DFT results

| crystal | space group | case | theory | remark | result |
|---|---|---|---|---|---|
| Ga3BSb4 | R3m | - | DFT-r2SCAN | - | volume 26.1 Å³ per atom |
| InAl3TeSe3 | Cm | - | HSE06+D3(BJ) | - | energy of formation -0.62 eV per atom |
| InAl2P3 | Imm2 | -1.2% biaxial strain in the (001) plane | DFT-PBEsol | - | volume 21.6 Å³ per atom |
| SrN6 | Fddd | - | HSE06+BSE | - | binding energy of the lowest direct exciton 2.158 eV; refractive index at 589 nm with excitons 1.790 |
| TaRhCo | P63/mmc | - | DFT-HSE06 | - | computed band gap 0.00 eV |
| MgIn2GeN4 | I-42m | -1% biaxial strain in the (100) plane | DFT (LDA) | - | volume 13.2 Å³ per atom |
| LaWN3 | Cmcm | - | HLE16 | doubtful | hole mass (harmonic mean over directions) 1.703 m_e |
| ordered NaInS1.5Se0.5 | C2 | on the lattice of Ag2In2S3Se | DFT-HSE06 | - | mean distance to the nearest neighbour 2.498 Å; mean distance from the Na site to its 4 nearest neighbours 2.655 Å |
| TaW3Mo4 | Pmmm | +1.5% biaxial strain in the (100) plane | DFT-HSE06 | - | computed band gap 0.00 eV |
| Na2SrPbBr6 | R3 | - | DFT-r2SCAN | - | volume 33.6 Å³ per atom |
| ordered Ge0.4Si0.6 | R-3m | - | DFT-r2SCAN | without LO-TO splitting | top optical phonon 498 cm⁻¹ |
| Mg2BeHgZn2S6 | C2 | - | r2SCAN+D4 | - | mean electron mass 0.25 electron masses |
| LaLuNb2O8 | I-4 | - | DFT (LDA) | doubtful | mean electron mass 2.07 electron masses |
| BaTl2S4 | Cccm | - | DFT-HSE06 | - | volume 29.4 Å³ per atom |
| Sn2PbSi5 | P-42m | -2.25% uniaxial strain along [001] | GFN1-xTB (tight binding) | - | volume 26.6 Å³ per atom |
| InAl2CNO | R-3m | - | HISS | - | volume 11.3 Å³ per atom |
| Mn10PbSi | C2/m | - | BEEF-vdW | - | net moment 2.80 μB per atom |
| ordered ZnS0.75Se0.25 | P-4m2 | - | DD-RSH-CAM | - | computed band gap 3.68 eV |
| W2MoSi | Ama2 | - | HSEsol | doubtful | density of states within about 0.2 eV of the Fermi level 0.313 states/eV per atom |
| CaTl2I4 | C2/m | - | MACE-MPA-0 (machine-learned potential) | doubtful: it relaxed to a cell whose proportions differ from the given one's by over 8% | bulk modulus 9 GPa |
| SrAg2GaGe | Imm2 | - | DFT-PBEsol | - | lowest optical phonon at the zone centre (negative if imaginary) 46.14 cm⁻¹ |
| KBiW2O8 | I-4 | - | DFT-PBEsol | - | shear modulus (Hill average) 25.65 GPa; Young's modulus (Hill average) 69.10 GPa; elastic constant C11 113.2 GPa; elastic constant C12 77.60 GPa; elastic constant C13 50.39 GPa |
| MoNi4 | R-3m | - | MACE-MPA-0 (machine-learned potential) | - | lowest optical phonon at the zone centre (negative if imaginary) 73.27 cm⁻¹ |
| ordered In0.375Ga0.625Sb | I-4m2 | - | B3LYP | - | computed band gap 0.34 eV |
| YCu2GeAs | I4mm | - | MACE-MPA-0 (machine-learned potential) | without LO-TO splitting | top optical phonon 238 cm⁻¹ |
| SrLaNaSSe2 | Cmcm | - | r2SCAN+D3(BJ)-ATM | - | volume 27.1 Å³ per atom |
| CsInBr2 | R-3m | - | PET-MAD-S 1.6 (machine-learned potential) | - | volume 41.8 Å³ per atom |
| Li2RaSiS4 | I-42m | - | DFT-PBEsol | - | volume 22.2 Å³ per atom |
| HgInPSe | R3m | - | DFT-PBEsol | - | highest zone-centre vibration of the computed cell 332.3 cm⁻¹ |
| NaAuBaTeSe | P2 | -1.6% uniaxial strain along [010] | DFT-PBEsol | - | lowest optical phonon at the zone centre (negative if imaginary) 35.67 cm⁻¹; mean electronic relative permittivity 6.309; long-wavelength refractive index (mean over directions) 2.512 |
| TlNiF6 | R-3 | - | DFT-PBEsol | - | energy of formation -1.65 eV per atom |
| CrFeIr2 | I-4m2 | - | PET-OMat-S (machine-learned potential) | - | elastic constant C44 223.3 GPa; Poisson's ratio (Hill average) 0.212; longitudinal speed of sound in a polycrystal 5.461 km/s; transverse speed of sound in a polycrystal 3.303 km/s; elastic Debye temperature 464.4 K |